DFT results

Within HSE06, tetragonal CuCoCaSi₂ (I4̄m2) is found to have a lowest optical phonon at the zone centre (negative if imaginary) of 153.5 cm⁻¹.
triclinic C₁₀H₈Br₂Cl₂N₂Pt (P1̄) (at 4 GPa) was studied in r2SCAN+D3(BJ), where its lowest optical phonon at the zone centre (negative if imaginary) equals 53.94 cm⁻¹.
CaCdSn (P63/mmc) was studied in HSE06, where its lowest optical phonon at the zone centre (negative if imaginary) equals -81.35 cm⁻¹.
Within SevenNet-0 (machine-learned potential), Ni2CoGe (F-43m) is found to have a lowest optical phonon at the zone centre (negative if imaginary) of 153.5 cm⁻¹.
Ta5Nb4 (Fmmm) was studied in PBEsol, where its lowest optical phonon at the zone centre (negative if imaginary) equals 87.27 cm⁻¹.
triclinic C₄H₁₂F₄O₂S₂Sn₂ (P1̄) was studied in rVV10, where its lowest optical phonon at the zone centre (negative if imaginary) equals 52.02 cm⁻¹.
orthorhombic PtCo₅MoTi (Pmm2) was studied in PET-OMat-S (machine-learned potential), where its lowest optical phonon at the zone centre (negative if imaginary) equals 122.0 cm⁻¹.
tetragonal ZnCuBaGe₂ (I4̄m2) was studied in HSE06, where its lowest optical phonon at the zone centre (negative if imaginary) equals 59.51 cm⁻¹.
rhombohedral Be₃Mg₄S₆Se (R3m) was studied in PET-OMat-S (machine-learned potential), where its lowest optical phonon at the zone centre (negative if imaginary) equals 36.72 cm⁻¹.
monoclinic ScSbSe₃ (P2₁/m) was studied in SevenNet-l3i5+D3(BJ) (machine-learned potential), where its lowest optical phonon at the zone centre (negative if imaginary) equals 40.98 cm⁻¹.
Within SevenNet-0 (machine-learned potential), tetragonal Cu₄La₂GeSb₃ (P4̄m2) is found to have a lowest optical phonon at the zone centre (negative if imaginary) of -30.38 cm⁻¹.
tetragonal Mn₂ZrP₂ (I4/mmm) was studied in SevenNet-l3i5 (machine-learned potential) (remark: doubtful: it relaxed to a cell whose proportions differ from the given one's by over 8%), where its lowest optical phonon at the zone centre (negative if imaginary) equals 94.15 cm⁻¹.
Within PBEsol, tetragonal AuOsSc₂ (P4/mmm) is found to have a lowest optical phonon at the zone centre (negative if imaginary) of 85.93 cm⁻¹.
Within MACE-MPA-0+D3(BJ) (machine-learned potential), Ga2Al2P3Sb (Cm) is found to have a lowest optical phonon at the zone centre (negative if imaginary) of 61.67 cm⁻¹.
Within SevenNet-l3i5 (machine-learned potential), cubic GaCoRhHf (F4̄3m) is found to have a lowest optical phonon at the zone centre (negative if imaginary) of 62.08 cm⁻¹.
Within PBEsol, cubic BiHf (P2₁3) is found to have a lowest optical phonon at the zone centre (negative if imaginary) of 69.30 cm⁻¹.
Within rVV10, C2H9N4O4As (Cc) (at 1.5 GPa) is found to have a lowest optical phonon at the zone centre (negative if imaginary) of 41.62 cm⁻¹.
Within SevenNet-l3i5 (machine-learned potential), hexagonal Ga₂ZnMg₆ (P6̄2m) is found to have a lowest optical phonon at the zone centre (negative if imaginary) of 56.69 cm⁻¹.
trigonal W₄Nb₂C₃N₃ (P3m1) was studied in PBEsol, where its lowest optical phonon at the zone centre (negative if imaginary) equals 75.53 cm⁻¹.
orthorhombic Sn₂BAs (Cmcm) was studied in PBEsol, where its lowest optical phonon at the zone centre (negative if imaginary) equals 24.83 cm⁻¹.
Within MACE-MPA-0 (machine-learned potential), tetragonal HfCa₂GeO₆ (I4/m) is found to have a lowest optical phonon at the zone centre (negative if imaginary) of -135.9 cm⁻¹.
cubic Zn₅Au (F4̄3m) was studied in PET-MAD-S 1.6 (machine-learned potential), where its lowest optical phonon at the zone centre (negative if imaginary) equals -50.76 cm⁻¹.
Within MACE-MPA-0 (machine-learned potential), rhombohedral SnZrMg₂O₆ (R3) is found to have a lowest optical phonon at the zone centre (negative if imaginary) of 177.8 cm⁻¹.
Hf2Sn2S5Se3 (P3m1) was studied in PET-OMat-S+D3(BJ) (machine-learned potential), where its lowest optical phonon at the zone centre (negative if imaginary) equals 17.16 cm⁻¹.
monoclinic GaIn₄P₃As₂ (Cm) was studied in PET-MAD-S 1.6 (machine-learned potential), where its lowest optical phonon at the zone centre (negative if imaginary) equals 51.98 cm⁻¹.
Within MACE-MPA-0 (machine-learned potential), trigonal Sn₄InCu₂Au (P3̄m1) is found to have a lowest optical phonon at the zone centre (negative if imaginary) of 38.62 cm⁻¹.
hexagonal Ga₂CuMg₆ (P6̄2m) was studied in HISS, where its lowest optical phonon at the zone centre (negative if imaginary) equals 68.74 cm⁻¹.
orthorhombic Sn₂NiPd₄Co (Amm2) was studied in MACE-MPA-0 (machine-learned potential), where its lowest optical phonon at the zone centre (negative if imaginary) equals 41.98 cm⁻¹.
orthorhombic Ni₄FePt₃ (Pmm2) was studied in MACE-MPA-0 (machine-learned potential), where its lowest optical phonon at the zone centre (negative if imaginary) equals 49.61 cm⁻¹.
As measured, BeO (P63mc) has an electronic permittivity of 3 (wurtzite), a refractive index of 1.719 (hexagonal, 293 K) and a size of the birefringence of 0.015 (bromellite, at 589 nm). wurtzite beryllium oxide (P6₃mc) was studied in PBEsol, where its lowest optical phonon at the zone centre (negative if imaginary) equals 323.7 cm⁻¹, its mean electronic relative permittivity equals 3.124, its long-wavelength refractive index (mean over directions) equals 1.767 and its birefringence (extraordinary less ordinary index) equals 0.019.
Within MACE-MPA-0 (machine-learned potential), rhombohedral NiCo₃V₂Si₆ (R3m) is found to have a lowest optical phonon at the zone centre (negative if imaginary) of 64.76 cm⁻¹.
Within EAM (force field), CoAu5 (P4/mmm) is found to have a lowest optical phonon at the zone centre (negative if imaginary) of 43.50 cm⁻¹.